Computed values

At the r2SCAN+rVV10 level, SnBa2SbAs (P21/m) shows a C44 of 5.8 GPa, a C55 of 10.8 GPa, a C66 of 6.0 GPa, a C15 of 5.4 GPa, a C25 of -1.3 GPa and a C35 of -3.5 GPa.
At the r2SCAN meta-GGA level, ordered ZnIn0.5Ga4.5 (P6/mmm) shows a V/N of 19.0 Å^3/atom.
At the r2SCAN meta-GGA level, Ni2TiZr2 (Immm) shows an imaginary part of the interband dielectric function at 0.5 eV of 105, an imaginary part of the interband dielectric function at 0.75 eV of 66, an imaginary part of the interband dielectric function at 1 eV of 43, an imaginary part of the interband dielectric function at 1.25 eV of 35, an imaginary part of the interband dielectric function at 1.5 eV of 28 and an imaginary part of the interband dielectric function at 2 eV of 20.
According to r2SCAN meta-GGA, Al6TaTi (P4/mmm) has an interband ε_2 averaged over 800–2500 nm of 20.